InGaZnO4 (indium gallium zinc oxide) (space group P2/m), zinc monovacancy complexed with antisite gallium on the zinc sublattice (VZn–GaZn), Ga/Zn order: rows, defect charge: 0, electron spin S: 1/2, approx. point group: Cs by HSE06 (remark: this charge is never the stable one) → sum of Ga atomic spin populations 0.00 electrons, sum of In atomic spin populations -0.02 electrons, sum of O atomic spin populations 1.02 electrons, sum of Zn atomic spin populations 0.00 electrons